Simulation summary

Compound & Symmetry & System & Theory & Volume [Å³ per atom] \\
\hline
C2Br3N & P21/c & at 1.5 GPa & PET-OMat-S+D3(BJ) (machine-learned potential) & 22.6 \\
AlN$_2$Ti$_7$ & #225 & - & rMS-RPBEl & 14.4 \\
O$_4$TaTi & #30 & - & SevenNet-0 (machine-learned potential) & 11.4 \\
ordered Mg$_{0.5}$Cd$_{0.25}$Zn$_{0.25}$S & #156 & +2.4% biaxial strain in the (0001) plane & DFT-PBEsol & 22.8 \\